Calculated properties

cubic ZnLi3 (space group Fm-3m); r2SCAN (remark: doubtful: two programs disagree under PBEsol); dimensionless electron–phonon coupling λ_el-ph 0.867
orthorhombic ZnPt2Ba2 (space group Immm); r2SCAN; dimensionless electron–phonon coupling λ_el-ph 0.656; mean free path of electrons at 300 K 4.559 nm
orthorhombic Ru2Ir (space group Immm); PBEsol; dimensionless electron–phonon coupling λ_el-ph 0.568; mean free path of electrons at 300 K 6.160 nm
orthorhombic Co2WB4 (space group Immm); r2SCAN; dimensionless electron–phonon coupling λ_el-ph 0.161; mean free path of electrons at 300 K 16.95 nm
orthorhombic Mo4W3Ta (space group Pmmm), cell parameters taken from TaV3Mo4; r2SCAN; dimensionless electron–phonon coupling λ_el-ph 0.240; mean free path of electrons at 300 K 22.16 nm
cubic InCuAuZr (space group F-43m), cell parameters taken from ZrIrCuIn; r2SCAN; dimensionless electron–phonon coupling λ_el-ph 0.492; mean free path of electrons at 300 K 5.653 nm
GaAlNAs (space group R3m), +2.4% shear strain between [0001] and [11-20]; PBEsol; dimensionless electron–phonon coupling λ_el-ph 0.382; mean free path of electrons at 300 K 7.167 nm
orthorhombic Ti2Si (space group Immm); PBEsol; dimensionless electron–phonon coupling λ_el-ph 0.310; mean free path of electrons at 300 K 4.951 nm
monoclinic NbHf (space group P21/m); PBEsol (remark: doubtful); dimensionless electron–phonon coupling λ_el-ph 1.651; mean free path of electrons at 300 K 1.406 nm
cubic InSr3O (space group Pm-3m); r2SCAN (remark: doubtful); dimensionless electron–phonon coupling λ_el-ph 0.524
Ti2WRu (space group Fm-3m); r2SCAN; dimensionless electron–phonon coupling λ_el-ph 0.450; mean free path of electrons at 300 K 6.467 nm
orthorhombic ZnPd2Sc2 (space group Immm), cell parameters taken from Sc2Ni2Zn; PBEsol; dimensionless electron–phonon coupling λ_el-ph 0.363; mean free path of electrons at 300 K 5.761 nm
orthorhombic CuTa5 (space group Cmmm); r2SCAN; dimensionless electron–phonon coupling λ_el-ph 1.062; mean free path of electrons at 300 K 2.145 nm
orthorhombic TiSc2N3 (space group Immm); r2SCAN; dimensionless electron–phonon coupling λ_el-ph 0.397; mean free path of electrons at 300 K 7.989 nm
cubic GaCdZr6 (space group Pm-3); r2SCAN; dimensionless electron–phonon coupling λ_el-ph 0.209; mean free path of electrons at 300 K 10.10 nm
orthorhombic CoMo2P (space group Amm2); r2SCAN (remark: doubtful); dimensionless electron–phonon coupling λ_el-ph 0.212; mean free path of electrons at 300 K 9.089 nm
orthorhombic Mo2TiTa (space group Cmmm), cell parameters taken from TaWMo2; r2SCAN; dimensionless electron–phonon coupling λ_el-ph 0.888; mean free path of electrons at 300 K 3.752 nm
orthorhombic ZnRh3 (space group Pmmm); r2SCAN; dimensionless electron–phonon coupling λ_el-ph 0.353; mean free path of electrons at 300 K 5.172 nm
TiNbMoN3 (space group Cm); PBEsol (remark: doubtful); dimensionless electron–phonon coupling λ_el-ph 0.131; mean free path of electrons at 300 K 13.37 nm
orthorhombic Ta3CN2 (space group Amm2); PBEsol; dimensionless electron–phonon coupling λ_el-ph 0.324; mean free path of electrons at 300 K 9.196 nm
NbPt (space group Pmma); r2SCAN; dimensionless electron–phonon coupling λ_el-ph 0.510; mean free path of electrons at 300 K 5.649 nm
cubic Hf4CB3 (space group Pm-3m); r2SCAN; dimensionless electron–phonon coupling λ_el-ph 0.383; mean free path of electrons at 300 K 10.53 nm
cubic GaPt7 (space group Fm-3m), cell parameters taken from Rh7Ga; PBEsol; dimensionless electron–phonon coupling λ_el-ph 0.359; mean free path of electrons at 300 K 5.974 nm
Sc2AgZn (space group Cmcm); r2SCAN; dimensionless electron–phonon coupling λ_el-ph 0.454; mean free path of electrons at 300 K 4.181 nm